Calculated properties

Formula  Method  Valence offset (film less substrate) [eV]  Conduction offset (film less substrate) [eV]
tetragonal Pb2ZrTiO6(110) [perovskite (100)]/cubic ZnSe(100)  r2SCAN+rVV10 with HSE06 band edges  -0.78  -0.01